Simulation summary

* diamond cubic Si in Fd-3m, interstitial F: HSE06 (remark: a lower state may be missing; this method missed its lab check) highest stable charge 1 e, lowest stable charge -1 e
* sinoite (disilicon dinitride oxide), Coᵢ: DD-RSH-CAM (remark: a lower state may be missing; a charge may not be stable; the carriers may be the host's own; this method missed its lab check) highest stable charge 3 e
* GeSi₃ in P4̄m2, B_{Si}, an ordered alloy, on the 1c site with 4 Si neighbours at a mean 2.36 Å: r²SCAN with HSE06 band edges (remark: this method missed its lab check) highest stable charge 0.00 e, lowest stable charge -1 e
* cubic Y2O3 in Ia-3, interstitial Pd: r²SCAN with HSE06 band edges (remark: a further charge may be stable; a lower state may be missing) highest stable charge 4 e
* tetragonal zirconium(IV) oxide, Fᵢ: HSE06 (remark: a lower state may be missing; a further charge may be stable; this method missed its lab check) highest stable charge 3 e, lowest stable charge -1 e
* wurtzite indium mononitride in P6₃mc, Ta_{In}: HSE06 (remark: a further charge may be stable; this method missed its lab check) highest stable charge 2 e, lowest stable charge 0.00 e
* Al₃YN₄ in Cm, Ni_{Al}, an ordered alloy, on the 2a site with 4 N neighbours at a mean 1.96 Å: DD-RSH-CAM (remark: the carriers may be the host's own; a charge may not be stable; a further charge may be stable; this method missed its lab check) highest stable charge 5 e
* H atom adsorbed on the surface of a freestanding 1T-PtS₂ monolayer: HSE06 highest stable charge 1 e, lowest stable charge -1 e